Calculated properties

Task: estimate the PBEsol on r2SCAN+rVV10 geometries result for a wurtzite Al<sub>0.67</sub>Sc<sub>0.33</sub>N(0001) thin-film capacitor with its top and bottom Pt(111) electrodes shorted together (8 cation planes thick, ordered alloy with zigzag chains of the rarer cation, fcc Pt strained to fit the film, abrupt single-domain model, polarized from bottom to top, with one N vacancy in the layer of cation plane 4 from the bottom, one per 55 Å², neutral cell) (remark: not checked against measurements).
Answer: vacancy formation energy (relative to N2 at 0 K, uncorrected) 3.66 eV